1. α-In₂Se₃-structured Al₂Te₃ bilayer, face to face through the fourfold sides, AcBbA BcCaB → AcBbA CaAbC sliding, registry given bottom first, anions in caps: optB86b-vdW (remark: not checked against measurements) lattice constant (fixed at the monolayer value) 4.090 Å, Δ(V_vac,top − V_vac,bottom) 36.3 mV, 2D switchable OOP polarization (half the absolute change in dipole moment per area) 0.161 pC/m, 2D elastic stiffness c11 (single layer) 77.4 N/m, 2D elastic stiffness c12 (single layer) 26.6 N/m